tetragonal La1 Pd6 Ti1 in P4/mmm, no. 123 by r2SCAN meta-GGA → modulus of elasticity in shear 59.5 GPa, Young's modulus of elasticity 157 GPa, Poisson's coefficient ν 0.32, theoretical density 10.3 g/cm³, hydrostatic bulk modulus 147 GPa, universal elastic anisotropy index 0.09
cubic P3 Sr4 in I4̄3d, no. 220 by r2SCAN+rVV10 → 11 component of the elastic stiffness tensor in Voigt notation 91.7 GPa, 12 component of the elastic stiffness tensor in Voigt notation 21.5 GPa, 44 component of the elastic stiffness tensor in Voigt notation 19.0 GPa